We ran r2SCAN+rVV10 on a Hf atom (in C12H15HfO; bonded to O and 10 C, and to O of the surface) of the adsorbed product of the step O-Hf(MeCp)2(OMe)* + H2O + H2O → O-Hf(MeCp)2(OH)* + MeOH + H2O (earlier: Hf(MeCp)2Me(OMe) binds at O-H and loses Me as CH4) on α-cristobalite SiO2(101) slab with single (Q3) silanols at a coverage of 4.9 nm⁻² (coverage 0.61 per nm²) (remark: the product may have lower forms) and found that its bond length Hf-O is 2.04 Å, its shortest bond length Hf-C is 2.49 Å, its longest bond length Hf-C is 2.57 Å, its bond length Hf-O (to the surface) is 1.98 Å and its height above the adsorbate-free surface's top heavy atom is 2.0 Å.
We ran r2SCAN+rVV10 on a Hf atom (bonded to O and 11 C, and to O of the surface) of intact adsorbed Hf(MeCp)2Me(OMe) on hydroxylated monoclinic HfO2(-111), with 2.3 terminal OH and 2.3 bridging OH per nm² (coverage 0.76 per nm²) and found that its bond length Hf-O is 2.21 Å, its shortest bond length Hf-C is 2.27 Å, its longest bond length Hf-C is 2.63 Å, its bond length Hf-O (to the surface) is 2.62 Å and its height above the adsorbate-free surface's top heavy atom is 2.0 Å.